We ran PET-MAD-S 1.6+D3(BJ) (machine-learned potential) on GeBi6Te10 (space group R-3m) (under biaxial strain of -2.4% in the (0001) plane) and found that its strain-induced change in total energy is 7.322 meV atom⁻¹ and its average in-plane stress (tensile positive) is -1.508 GPa.
When Lu3Co2Zn (space group P4/mmm) (in the Y3Co2Zn lattice) is calculated with PET-OMat-S (machine-learned potential), the K_0 is 56 GPa.